Task: estimate the DFT (PBEsol) result for the (101) tetragonal ordered Hf0.5Zr0.5Al3 surface (P4/mmm, no. 123).
Answer: electron work function 4.37 eV

Q: What does DFT (r2SCAN) give for the (10-17) rhombohedral AlOs4Zr3 surface (R-3m, no. 166)?
A: The electron work function is 3.77 eV.

Task: estimate the r2SCAN+rVV10 result for the (011) surface of TiWO4 (P21/c).
Answer: electron work function 5.09 eV

Task: estimate the DFT (PBEsol) result for the (331) cubic Ru2NbTi surface (Fm-3m, no. 225).
Answer: electron work function 4.12 eV

Q: What does DFT (PBEsol) give for the (110) surface of Mo6IrSi (Pm-3)?
A: The electron work function is 4.32 eV.

Task: estimate the r2SCAN+rVV10 result for the (0001) trigonal Hg2Pt surface (P-3m1, no. 164).
Answer: electron work function 4.38 eV

Q: What does DFT (r2SCAN) give for the (023) orthorhombic Sc2YO4 surface (Cmcm, no. 63)?
A: The electron work function is 3.53 eV.

Q: What does DFT (r2SCAN) give for the (10-17) surface of CaNd3Te4 (R-3m)?
A: The electron work function is 2.91 eV.